1. silicon, Zn–As complex (Zn_Si–As_Si), charge +1, spin 1, about C3v symmetry, nucleus: Si with 4 Si at 2.35 to 2.36 Å, 7.7 Å from the atom with the most spin, mean of 6 alike: HSE06 (remark: the ground state is unsure; probably depends on the cell's size; the isotropic part lacks core polarization) ²⁹Si principal hyperfine coupling constant (smallest in magnitude) 0.00 MHz, ²⁹Si hyperfine parameter A_2 (principal values ordered by magnitude) -0.16 MHz, silicon-29 hyperfine interaction along the principal axis of strongest coupling -3.51 MHz
2. 4H-silicon carbide (space group P6_3mc), vacancy–As complex (v_C–As_Si), 4H polytype, charge 0, spin 1/2, on the hexagonal site of Si and the quasi-cubic site of C, about Cs symmetry, nucleus: Si with 3 C at 1.87 to 1.98 Å, 3.04 Å from the atom with the most spin, mean of 2 alike: HSE06 (remark: the isotropic part lacks core polarization) ²⁹Si principal hyperfine coupling constant (smallest in magnitude) -24.1 MHz, ²⁹Si hyperfine parameter A_2 (principal values ordered by magnitude) -28.8 MHz, silicon-29 hyperfine interaction along the principal axis of strongest coupling -43.6 MHz
3. α-quartz SiO2 (space group P3221), Ga on Si's site next to P on Si's site, charge -1, spin 1/2, about C1 symmetry, nucleus: Si with 4 O at 1.61 to 1.62 Å, 3.03 Å from the atom with the most spin: HSE06 (remark: this charge is never the stable one; the isotropic part lacks core polarization) ²⁹Si principal hyperfine coupling constant (smallest in magnitude) 0.45 MHz, ²⁹Si hyperfine parameter A_2 (principal values ordered by magnitude) 3.59 MHz, silicon-29 hyperfine interaction along the principal axis of strongest coupling 4.41 MHz
4. beta-silicon nitride (space group P6_3/m), O–C complex (O_i–C_Si), charge -1, spin 1/2, about C1 symmetry, nucleus: Si with 4 N at 1.71 to 1.75 Å, 1.71 Å from the atom with the most spin: HSE06 (remark: this charge is never the stable one; the isotropic part lacks core polarization) ²⁹Si principal hyperfine coupling constant (smallest in magnitude) 31.4 MHz, ²⁹Si hyperfine parameter A_2 (principal values ordered by magnitude) 33.3 MHz, silicon-29 hyperfine interaction along the principal axis of strongest coupling 34.3 MHz